Simulation summary

| Compound | Space group | Method | MAE per unit volume [MJ/m³] | Magnetic anisotropy energy (MAE) [meV per magnetic atom] |
|---|---|---|---|---|
| Fe2Rh3 | C2/m | r2SCAN+SOC | 0.27 | 0.055 |